DFT results

Formula; Space group; Case; Method; Remark; Result
cubic CdTe; -; point defect Ru_Cd, M_tot = 0 μ_B at q = +2, M_tot = 1 μ_B at q = +1; DD-r2SCAN; such values missed their lab check; emission bandwidth at 0 K for electron capture by a center of charge +2 0.12 eV
sapphire (Al2O3); -; (v_O + v_O) complex, M_tot = 1 μ_B at q = +1, M_tot = 0 μ_B at q = 0; HSE06; such values missed their lab check; "emission bandwidth at 0 K for electron capture by a center of charge +1 0.67 eV; PL FWHM (0 K, hole capture, initial charge 0) 0.68 eV"
ZB GaAs; -; point defect Fe_i, total magnetization (μB): 4 for q = +2, 3 for q = +1, metastable minimum for q = +1; DD-r2SCAN; such values missed their lab check; "emission bandwidth at 0 K for electron capture by a center of charge +2 0.12 eV; PL FWHM (0 K, hole capture, initial charge +1) 0.12 eV"
wurtzite ZnO; P63mc; C on O's site, net spin 3 μB at charge +1 and 2 μB at charge 0; DD-r2SCAN; "one charge is never the lowest (negative U); such values missed their lab check"; "emission bandwidth at 0 K for electron capture by a center of charge +1 0.40 eV; PL FWHM (0 K, hole capture, initial charge 0) 0.39 eV"